{"compound": "As adatom on a freestanding 2H-MoS2 monolayer", "method": "r2SCAN+rVV10", "remark": "the same atoms are lower as another defect; such values missed their lab check", "transition level above valence band (+1/0) [eV]": 0.47, "transition level below conduction band (+1/0) [eV]": 1.30, "transition level relative to the vacuum level (+1/0) [eV]": -5.69, "transition level above valence band (0/-1) [eV]": 1.78, "transition level below conduction band (0/-1) [eV]": -0.01, "transition level relative to the vacuum level (0/-1) [eV]": -4.38}
{"compound": "HfZrO4", "space_group": "Cmmm, orthorhombic", "system": "Mn-on-Zr substitution", "method": "DD-RSH-CAM", "remark": "less sure for a partly filled d or f shell; a charge may not be stable; this method missed its lab check", "transition level above valence band (0/-1) [eV]": 1.74, "transition level below conduction band (0/-1) [eV]": 4.78}
{"compound": "Mg3CdTe4", "space_group": "P-43m, cubic", "system": "B-on-Te substitution, alloy with an ordered atomic arrangement", "method": "DD-RSH-CAM", "remark": "spin-orbit coupling matters here, and is left out; a lower state may be missing; a charge may not be stable; an unsure finite-size correction", "transition level above valence band (+5/+4) [eV]": 0.27, "transition level below conduction band (+5/+4) [eV]": 3.08}
{"compound": "MgZn3Se4", "space_group": "P-43m, cubic", "system": "interstitial P, alloy with an ordered atomic arrangement", "method": "DD-RSH-CAM", "remark": "a lower state may be missing; a charge may not be stable; this method missed its lab check", "transition level above valence band (+1/0) [eV]": 1.98, "transition level below conduction band (+1/0) [eV]": 1.39, "transition level above valence band (0/-1) [eV]": 2.04, "transition level below conduction band (0/-1) [eV]": 1.33}
{"compound": "BiSbTe3", "space_group": "P2/m, monoclinic", "system": "Ca-on-Bi substitution, alloy with an ordered atomic arrangement", "method": "HSE06 + a hydrogenic model with r2SCAN's band mass", "remark": "an unsure finite-size correction; spin-orbit coupling matters here, and is left out; this method missed its lab check", "transition level above valence band (0/-1) [eV]": 0.00, "transition level below conduction band (0/-1) [eV]": 0.63}
{"compound": "GaN", "system": "Be–vacancy complex (Be_Ga–V_Ga), total magnetization (μB): 2 for q = 0, 3 for q = -1", "method": "HISS", "remark": "the same atoms are lower as another defect; may be a broken-symmetry spin state; the spin is unsure; this method missed its lab check", "transition level above valence band (0/-1) [eV]": 1.57, "transition level below conduction band (0/-1) [eV]": 2.49}
{"compound": "ZnO", "system": "Sb-on-Zn substitution, total magnetization (μB): 1 for q = +2, 0 for q = +1", "method": "HISS", "remark": "one charge is never the lowest (negative U); this method missed its lab check", "transition level above valence band (+2/+1) [eV]": 1.94, "transition level below conduction band (+2/+1) [eV]": 1.52}
{"compound": "rhombohedral Bi2Te3", "space_group": "R-3m", "system": "B on Te's site, on the 6c site with 3 Bi + 2 Te neighbours at a mean 3.36 Å", "method": "G0W0@r2SCAN + r2SCAN+rVV10 relaxation energies", "remark": "spin-orbit coupling matters here, and is left out; an unsure finite-size correction; not converged with the cell's size; not checked against measurements", "transition level above valence band (+5/+4) [eV]": 0.34}
{"compound": "Si", "system": "S–S complex (S_Si–S_Si), total magnetization (μB): 0 for q = +2, 1 for q = +1", "method": "DD-r2SCAN", "transition level above valence band (+2/+1) [eV]": 0.72, "transition level below conduction band (+2/+1) [eV]": 0.43}
{"compound": "beta-Si3N4", "space_group": "P63/m, hexagonal", "system": "Hf–P complex (Hf_Si–P_Si), most stable geometry for each charge state", "method": "DD-r2SCAN", "remark": "its two charges lie on unlike sites or axes; not checked against measurements", "transition level above valence band (+1/-1) [eV]": 4.35, "pressure coefficient of the transition level's height above the valence band (+1/-1) [meV/GPa]": 12, "pressure coefficient of the transition level's depth below the conduction band (+1/-1) [meV/GPa]": 2}
{"compound": "monoclinic Ga2O3", "system": "Hf–N complex (Hf_Ga–N_O), most stable geometry for each charge state", "method": "DD-r2SCAN", "remark": "the pair may not be bound; not checked against measurements", "transition level above valence band (+2/+1) [eV]": 1.74, "pressure coefficient of the transition level's height above the valence band (+2/+1) [meV/GPa]": -5, "pressure coefficient of the transition level's depth below the conduction band (+2/+1) [meV/GPa]": 49}
{"compound": "an adatom of Re on free-standing monolayer 2H-WS2", "method": "r2SCAN+rVV10+SOC", "remark": "the same atoms are lower as another defect; such values missed their lab check", "transition level above valence band (+1/0) [eV]": 0.44, "transition level below conduction band (+1/0) [eV]": 1.27, "transition level relative to the vacuum level (+1/0) [eV]": -5.28, "transition level above valence band (0/-1) [eV]": 1.43, "transition level below conduction band (0/-1) [eV]": 0.28, "transition level relative to the vacuum level (0/-1) [eV]": -4.29}
{"compound": "HfO2", "space_group": "Pca21", "system": "interstitial Co", "method": "G0W0@r2SCAN + r2SCAN relaxation energies", "remark": "a lower state may be missing; less sure for a partly filled d or f shell; the host's gap may be too narrow; not converged with the cell's size; not checked against measurements", "transition level above valence band (-1/-3) [eV]": 5.56}
{"compound": "an extra Ti atom in hydrogenated amorphous silicon nitride (SiN:H) with 20% H", "system": "mean over cells' lowest sites", "method": "PBEsol on r2SCAN geometries", "remark": "not checked against measurements; the glass is a bond-switching model; this method may prefer other sites", "transition level above valence band (+1/0) [eV]": 1.99}
{"compound": "2H-MoTe2", "space_group": "P63/mmc, hexagonal", "system": "interstitial H", "method": "G0W0@r2SCAN + r2SCAN+rVV10 relaxation energies", "remark": "not converged with the cell's size; not checked against measurements", "transition level above valence band (+1/0) [eV]": 0.87}
{"compound": "rhombohedral LiNbO3", "space_group": "R3c, rhombohedral", "system": "Ir-on-Nb substitution", "method": "r2SCAN with HSE06 band edges", "remark": "spin-orbit coupling matters here, and is left out; less sure for a partly filled d or f shell; a charge may not be stable; the host's gap is unsure", "transition level above valence band (+4/+3) [eV]": 1.00, "transition level below conduction band (+4/+3) [eV]": 4.03, "transition level above valence band (+3/+2) [eV]": 1.12, "transition level below conduction band (+3/+2) [eV]": 3.91, "transition level above valence band (+2/+1) [eV]": 1.34, "transition level below conduction band (+2/+1) [eV]": 3.69}